DFT results

| compound | system | functional | remark | result |
|---|---|---|---|---|
| gas-phase formation of Hf(HCOO)Cl3 and HCl from HfCl4 and HCOOH by protonolysis | - | ωB97X-D3(BJ) | - | internuclear separation of the reacting Hf–Cl bond in the first reactant 2.31 angstrom; Hf–Cl Mayer bond order in the first reactant (reacting bond) 1.17; Hirshfeld charge q_Hf in reactant 1 0.66 e; bond distance d(H–O) (reactant 2, reacting bond) 0.97 angstrom; H–O Mayer bond order in the second reactant (reacting bond) 0.95 |
| the reactant complex of the gas-phase reaction HfCp2Cl2 + B(OH)(OSiH3)2 → Hf(OB(OSiH3)2)Cp2Cl + HCl | singlet; second reactant: a molecular model of boron's hydroxyl; surface modeled: silica | ωB97X-D3(BJ) | - | Hf-Cl bond length (bond that breaks during the reaction) 2.44 angstrom; Hf-Cl MBO (bond broken on reaction) 0.94; H-O bond length (bond that breaks during the reaction) 0.97 angstrom; H-O MBO (bond broken on reaction) 0.85; d(Hf–O) for the bond formed by the reaction 3.94 angstrom; Mayer bond order of the new Hf–O bond made by the reaction 0.04 |
| gaseous HfCl(NMe2)3⁻ | doublet, anion of: chlorotris(dimethylamido)hafnium | ωB97X-D3(BJ) | the ion is at best metastable | Hf–Cl distance 2.531 angstrom; minimum Hf–N distance between central atom and ligand 2.076 angstrom; maximum Hf–N distance (central atom to ligand) 2.112 angstrom; minimum Cl-Hf-N angle 94 deg; maximum Cl–Hf–N valence angle 159 deg; θ_min(N–Hf–N) 94 deg |
| gaseous HfCl4(PMe3) | - | PBE0-D3(BJ) | - | Hf-Cl bond length (central atom to ligand) 2.346 angstrom; Hf-P bond length (central atom to ligand) 2.771 angstrom; IAO charge on the central Hf 1.14 e; net Bader charge on the Hf center 2.42 e |
| gaseous HfCl3(OSiMe3) | name: trichloro(trimethylsiloxo)hafnium | ωB97X-D3(BJ) | - | central atom–ligand distance d(Hf–Cl) 2.339 angstrom; Hf–O distance 1.882 angstrom; θ_min(Cl–Hf–Cl) 110 deg; maximum bond angle θ(Cl-Hf-Cl) 111 deg; θ_Cl-Hf-O 108 deg |
| abstraction HfCl4(g) + SiH3(g) → HfCl3(g) + SiH3Cl(g) | - | ωB97X-D3(BJ) | - | internuclear separation of the reacting Hf–Cl bond in the first reactant 2.31 angstrom; Hf–Cl Mayer bond order in the first reactant (reacting bond) 1.17; Hirshfeld charge q_Hf in reactant 1 0.66 e |
| gas-phase adduct of HfCl4 with H2O2 preceding protonolysis to Hf(OOH)Cl3 and HCl | singlet state | ωB97X-D3(BJ) | - | Hf-Cl bond length (bond that breaks during the reaction) 2.37 angstrom; Hf-Cl MBO (bond broken on reaction) 0.99; H-O bond length (bond that breaks during the reaction) 0.98 angstrom; H-O MBO (bond broken on reaction) 0.93; d(Hf–O) for the bond formed by the reaction 2.36 angstrom; Mayer bond order of the new Hf–O bond made by the reaction 0.32 |
| gaseous HfCl3(OSiH3)⁺ | doublet, cation of: trichloro(siloxo)hafnium | ωB97X-D3(BJ) | - | central atom–ligand distance d(Hf–Cl) 2.294 angstrom; Hf–O distance 2.030 angstrom; θ_min(Cl–Hf–Cl) 112 deg; maximum bond angle θ(Cl-Hf-Cl) 113 deg; θ_Cl-Hf-O 106 deg |
| gaseous HfCl3Br⁻ | doublet, anion of: bromotrichlorohafnium | ωB97X-D3(BJ) | - | central atom–ligand distance d(Hf–Cl) 2.412 angstrom; Hf–Br distance 2.570 angstrom; minimum Br-Hf-Cl angle 96 deg; maximum Br–Hf–Cl valence angle 140 deg; θ_min(Cl–Hf–Cl) 97 deg; maximum bond angle θ(Cl-Hf-Cl) 140 deg |
| gas-phase reaction HfCp2Cl2 + cyclo[CH2SiH2CH2SiH2] → Hf(CH2SiH2CH2SiH2Cl)Cp2Cl | second reactant: a molecular model of a carbosilane ring of two Si; surface modeled: a low-k organosilicate | ωB97X-D3(BJ) | - | internuclear separation of the reacting Hf–Cl bond in the first reactant 2.41 angstrom; Hf–Cl Mayer bond order in the first reactant (reacting bond) 1.03; Hirshfeld charge q_Hf in reactant 1 0.51 e; bond distance d(Si–C) (reactant 2, reacting bond) 1.89 angstrom; Si–C Mayer bond order in the second reactant (reacting bond) 1.03; Hirshfeld partial charge on Si at the reaction site of the second reactant 0.34 e |
| gas-phase ligand exchange between HfF4 and SiH2Cl2 to form HfClF3 and SiH2ClF | - | ωB97X-D3(BJ) | - | Hf–Cl internuclear separation for the new bond in the first-listed product 2.34 angstrom; Mayer bond order between the newly bonded Hf and Cl atoms in the first product 1.08; q_Hirshfeld(Hf) in product 1 0.96 e; Si–F internuclear separation for the new bond in the second-listed product 1.59 angstrom; Si–F Mayer bond order in the second product (new bond) 1.11; q_Hirshfeld(Si) in product 2 0.44 e |
| gaseous HfCl(OEt)⁻ | doublet, anion of: chloro(ethoxo)hafnium | ωB97X-D3(BJ) | - | Hf–Cl distance 2.452 angstrom; Hf–O distance 1.951 angstrom; θ_Cl-Hf-O 179 deg |